Simulation summary

[PBEsol] Zr2Fe3Ga in P63/mmc: net magnetization = 0.60 Bohr magnetons per atom